First-principles data

formula  system  functional  remark  result
aqueous OH⁻ etching of the Si–Si bond in SiF₃-SiH₂BH₃⁻, a cluster model of B-doped Si  3 further explicit waters, etchant at 1 mol/L, associative path  ωB97M-V/SMD//B3LYP-D4  this method missed its lab check; continuum solvation is poor at so high a charge  reactant-complex free energy at 25 °C, referenced to the free reactants 35.4 kJ mol⁻¹; free energy ΔG of the reaction intermediate referenced to infinitely separated reactants (adduct, 25 °C) -31.3 kJ mol⁻¹; free-energy change at 25 °C on going from the separated reactants to the second transition state (in which Si–Si breaks and H is transferred) 93.5 kJ mol⁻¹; product-complex free energy at 25 °C, referenced to the free reactants -155.2 kJ mol⁻¹
H₃O⁺-assisted hydrolysis of Ge(SiH₃)₂(OH)–SiH₃ (a cluster mimicking SiGe) at the Ge–Si bond in water  3 further explicit waters, etchant at 1 mol/L, direct path with no adduct  LC-ωPBE-D3(BJ)/SMD//B3LYP-D4  this method missed its lab check; probably too high, as the hydronium must stay beside the bond  reactant-complex free energy at 25 °C, referenced to the free reactants 21.4 kJ mol⁻¹; G(TS) − G(separated reactants) at 25 °C for forming Ge-O, breaking Ge-Si and transferring H 191.1 kJ mol⁻¹; product-complex free energy at 25 °C, referenced to the free reactants 17.9 kJ mol⁻¹
GeH₂(GeH₃)-GeH₃ + HF reaction in water (Ge-Ge cleavage, Ge cluster model)  6 further explicit waters, etchant at 1 mol/L, direct path with no adduct  LC-ωPBE-D3(BJ)/SMD//B3LYP-D4  this method missed its lab check  reactant-complex free energy at 25 °C, referenced to the free reactants 20.6 kJ mol⁻¹; Gibbs free energy of the TS relative to separated reactants, Ge-F formation with Ge-Ge cleavage and H transfer, at 25 °C 168.4 kJ mol⁻¹; product-complex free energy at 25 °C, referenced to the free reactants 46.8 kJ mol⁻¹
NH₃-assisted hydrolysis of the Si–Si bond in the silicon cluster model SiH₂F-SiH₃ in aqueous solution  3 further explicit waters, etchant at 1 mol/L, associative path  ωB97M-V/C-PCM//B3LYP-D4  this method missed its lab check  reactant-complex free energy at 25 °C, referenced to the free reactants 29.7 kJ mol⁻¹; Gibbs activation energy ΔG‡ of TS1 measured from the separate reactants (2 H transfers with formation of the Si-O bond, 25 °C) 42.6 kJ mol⁻¹; Gibbs energy change from the separated reactants to the first intermediate (adduct) at 25 °C 20.9 kJ mol⁻¹; Gibbs free energy of TS2 (Si–Si bond cleavage) relative to the separated reactants at 25 °C 43.8 kJ mol⁻¹; relative free energy of the bond-cleaved second intermediate bearing a new group on its center (25 °C, sum of isolated reactants set to zero) 30.5 kJ mol⁻¹; product-complex free energy at 25 °C, referenced to the free reactants -91.4 kJ mol⁻¹